First-principles data

compound  system  functional  remark  ΔE_ads for the molecularly adsorbed state (negative = stable) [eV]
OH-terminated a-MoO₃ (4.1 OH/nm²) as a model for molybdenum native oxide  HfCl4 adsorbed on a full inhibitor layer of bis(dimethylamino)dimethylsilane (bound by SiMe2(NMe2)2 + H* → SiC4H12N* + C2H7N; 2.0 per nm²), lateral cell area: 1.46 nm²  rev-vdW-DF2//r2SCAN+rVV10  not checked against measurements; one patch of a glass that a learned potential made  -0.88
wurtzite CoO(0001) with 5.7 bridging OH per nm² (a model of native cobalt oxide)  HfCl4 adsorbed on a full inhibitor layer of butylphosphonic acid (bound by BuPO3H2 → PC4H10O3* + H*; 2.8 per nm²), lateral cell area: 1.40 nm²  HSE06-D3(BJ)//r2SCAN+rVV10  not checked against measurements; it binds more strongly between the inhibitors  -1.59
bare TiN(100) surface  tris(acetylacetonato)rhodium adsorbed, lateral cell area: 1.78 nm²  RPBE//r2SCAN+rVV10  not checked against measurements; crowded by its periodic images; the adsorbed molecule has a nearly broken bond  -0.20
amorphous SiO2 with 4.1 OH per nm²  MoCl5 adsorbed on a full inhibitor layer of phenol (bound by phenol + OH* → C6H5O* + H2O; 4.1 per nm²), less one molecule per cell,, 1.45 nm² cell  optB88-vdW//r2SCAN+rVV10  not checked against measurements; one patch of a glass that a learned potential made; the slab has a lower form  -0.88